Computed values

Task: estimate the harmonic transition-state theory on optB88-vdW//rev-vdW-DF2 result for the reaction MoH2Cp2* → MoHCp2* + H* on Mo(110) (remark: the same calculation in rev-vdW-DF2 missed its lab check on barriers; it probably has a faster way to split).
Answer: log10 of the reactive sticking coefficient at 300 °C 0.0

Task: estimate the hybrid DFT (HSE06) result for a vacancy–vacancy defect pair (Va<sub>O</sub>–Va<sub>O</sub>) in zircon (ZrSiO<sub>4</sub>) (charge +1, spin 1/2, about C2v symmetry, nucleus: Zr with 7 O at 2.05 to 2.25 Å, 3.7 Å from the atom with the most spin, mean of 2 alike) (remark: hardly checked against measurements for such a metal; much of the isotropic part may be the PAW potential's error; the isotropic part is numerically unsure by about 3 MHz; the orbital term is left out, and may be large; the isotropic part lacks core polarization).
Answer: isotropic component of the ⁹¹Zr hyperfine tensor -14.6 MHz